RhCp(CO)2 adsorbed on Al/Rh-terminated RhAl(110) by detailed balance with unit sticking on RPBE//rev-vdW-DF2 (remark: the same calculation in rev-vdW-DF2 missed its lab check on binding energies) -> log10 of the desorption rate constant in s⁻¹ at 200 °C 8.0, log10 of the desorption rate constant in s⁻¹ at 300 °C 9.8, log10 of the desorption rate constant in s⁻¹ at 400 °C 11.0
Al(acac)(CH$_{3}$)$_{2}$/Ru(0001) adsorption complex, acac: acetylacetonate by detailed balance with unit sticking on optB88-vdW//rev-vdW-DF2 (remark: the same calculation in rev-vdW-DF2 missed its lab check on binding energies; a pose with a barely broken bond is lower; some starts fell apart, so it may be short-lived) -> log10 of the desorption rate constant in s⁻¹ at 200 °C -2.4, log10 of the desorption rate constant in s⁻¹ at 300 °C 1.7, log10 of the desorption rate constant in s⁻¹ at 400 °C 4.6
SiCl2 adsorbed on Si-terminated TiSi(210) (axes b < c < a) by detailed balance with unit sticking on optB88-vdW//rev-vdW-DF2 (remark: the same calculation in rev-vdW-DF2 missed its lab check on binding energies) -> log10 of the desorption rate constant in s⁻¹ at 200 °C -7.8, log10 of the desorption rate constant in s⁻¹ at 300 °C -3.5, log10 of the desorption rate constant in s⁻¹ at 400 °C -0.5
NO adsorbed on the Mo(111) surface by detailed balance with unit sticking on RPBE//rev-vdW-DF2 (remark: the same calculation in rev-vdW-DF2 missed its lab check on binding energies) -> log10 of the desorption rate constant in s⁻¹ at 200 °C -11.4, log10 of the desorption rate constant in s⁻¹ at 300 °C -6.5, log10 of the desorption rate constant in s⁻¹ at 400 °C -3.0
Al(acac)(CH$_{3}$)$_{2}$/Rh(211) adsorption complex, acac: acetylacetonate by detailed balance with unit sticking on optB88-vdW//rev-vdW-DF2 (remark: the same calculation in rev-vdW-DF2 missed its lab check on binding energies; some starts fell apart, so it may be short-lived) -> log10 of the desorption rate constant in s⁻¹ at 200 °C -3.8, log10 of the desorption rate constant in s⁻¹ at 300 °C 0.2, log10 of the desorption rate constant in s⁻¹ at 400 °C 3.0
H$_{2}$O/θ-CuAl$_{2}$(001) (Al-terminated) by detailed balance with unit sticking on r²SCAN+rVV10//rev-vdW-DF2 (remark: the same calculation in rev-vdW-DF2 missed its lab check on binding energies) -> log10 of the desorption rate constant in s⁻¹ at 200 °C 8.7, log10 of the desorption rate constant in s⁻¹ at 300 °C 9.9, log10 of the desorption rate constant in s⁻¹ at 400 °C 10.6
CH2NH adsorbed on Si-terminated CoSi2(111) by detailed balance with unit sticking on optB88-vdW//rev-vdW-DF2 (remark: the same calculation in rev-vdW-DF2 missed its lab check on binding energies) -> log10 of the desorption rate constant in s⁻¹ at 200 °C 2.0, log10 of the desorption rate constant in s⁻¹ at 300 °C 4.7, log10 of the desorption rate constant in s⁻¹ at 400 °C 6.6
MoO$_{2}$Cl$_{2}$ on Si-terminated tetragonal MoSi$_{2}$(112) by detailed balance with unit sticking on optB88-vdW//rev-vdW-DF2 (remark: the same calculation in rev-vdW-DF2 missed its lab check on binding energies; some starts fell apart, so it may be short-lived) -> log10 of the desorption rate constant in s⁻¹ at 200 °C -13.2, log10 of the desorption rate constant in s⁻¹ at 300 °C -7.8, log10 of the desorption rate constant in s⁻¹ at 400 °C -4.0
cyclo[CH$_{2}$CH$_{2}$CH$_{2}$CHCH]* on Ir(111) by detailed balance with unit sticking on rev-vdW-DF2 (remark: this method missed its lab check on binding energies) -> log10 of the desorption rate constant in s⁻¹ at 200 °C 2.0, log10 of the desorption rate constant in s⁻¹ at 300 °C 4.8, log10 of the desorption rate constant in s⁻¹ at 400 °C 6.7
SiCl2F2 adsorbed on Si-terminated C54-TiSi2(111) by detailed balance with unit sticking on r²SCAN+rVV10//rev-vdW-DF2 (remark: the same calculation in rev-vdW-DF2 missed its lab check on binding energies) -> log10 of the desorption rate constant in s⁻¹ at 200 °C 13.1, log10 of the desorption rate constant in s⁻¹ at 300 °C 13.5, log10 of the desorption rate constant in s⁻¹ at 400 °C 13.8
adsorbed CH$_{2}$NH on Si/Ti-terminated Ti$_{5}$Si$_{3}$(0001) by detailed balance with unit sticking on RPBE//rev-vdW-DF2 (remark: the same calculation in rev-vdW-DF2 missed its lab check on binding energies; its magnetic state may differ from rev-vdW-DF2's; the program warned about an electronic state) -> log10 of the desorption rate constant in s⁻¹ at 200 °C -1.1, log10 of the desorption rate constant in s⁻¹ at 300 °C 2.2, log10 of the desorption rate constant in s⁻¹ at 400 °C 4.5
ZnCl2 adsorbed on Cu(111) by detailed balance with unit sticking on RPBE//rev-vdW-DF2 (remark: the same calculation in rev-vdW-DF2 missed its lab check on binding energies; some starts fell apart, so it may be short-lived) -> log10 of the desorption rate constant in s⁻¹ at 200 °C 13.1, log10 of the desorption rate constant in s⁻¹ at 300 °C 13.4, log10 of the desorption rate constant in s⁻¹ at 400 °C 13.6